According to DFT-r2SCAN, monoclinic Cd5SnSTeSe4 in Cm (constrained to the Pb5SnSTeSe4 lattice) has a theoretical direct gap E<sub>g</sub>,dir of 1.292 eV.